{"formula": "BaNi12P6", "sg": "R-3m", "xc": "DFT (r2SCAN)", "ρλ figure of merit along the worst transport axis [×10⁻¹⁶ Ω m²]": 23.1}
{"formula": "Fe2ZrGeC", "sg": "Cmcm, no. 63", "xc": "DFT (r2SCAN)", "ρλ figure of merit along the worst transport axis [×10⁻¹⁶ Ω m²]": 37.9}
{"formula": "Zn4AgLa2Si3", "sg": "P-4m2, no. 115", "xc": "DFT (r2SCAN)", "ρλ figure of merit along the worst transport axis [×10⁻¹⁶ Ω m²]": 85.7}
{"formula": "CuRh", "sg": "P4/nmm, no. 129", "xc": "DFT (r2SCAN)", "ρλ figure of merit along the worst transport axis [×10⁻¹⁶ Ω m²]": 9.95}
{"formula": "InRu3Ta2", "sg": "P4/mmm, no. 123", "xc": "DFT (r2SCAN)", "ρλ figure of merit along the worst transport axis [×10⁻¹⁶ Ω m²]": 143, "spin polarisation of the current [%]": 15}
{"formula": "ScLa", "sg": "P4/mmm, no. 123", "xc": "DFT (r2SCAN)", "ρλ figure of merit along the worst transport axis [×10⁻¹⁶ Ω m²]": 14.9}
{"formula": "Y2Te", "sg": "C2/m, no. 12", "xc": "r2SCAN+rVV10", "ρλ figure of merit along the worst transport axis [×10⁻¹⁶ Ω m²]": 77.0}
{"formula": "Ni3Fe", "sg": "Pnma, no. 62", "xc": "DFT (r2SCAN)", "ρλ figure of merit along the worst transport axis [×10⁻¹⁶ Ω m²]": 13.5, "spin polarisation of the current [%]": 77}